Formula; System; Method; Remark; Mean energy of the third-lowest majority-spin Ce f level in the conduction band (above the valence band edge) [eV]; Bottom of the third-lowest majority-spin Ce f level in the conduction band (above the valence band edge) [eV]; Top of the third-lowest majority-spin Ce f level in the conduction band (above the valence band edge) [eV]; Filling of the third-lowest majority-spin Ce f level in the conduction band [%]; Share on Ce of the third-lowest majority-spin Ce f level in the conduction band [%]
Zn2SnO4 (P4122), with 6.25% of Zn replaced by Ce (1.5 × 10^21 cm^-3); neutral dopant in a periodic supercell, site coordinated by 4 O, undoped r2SCAN lattice parameters, site symmetry 2, without SOC; LAK on r2SCAN geometries; not checked against measurements; 5.27; 4.85; 5.49; 0.0; 81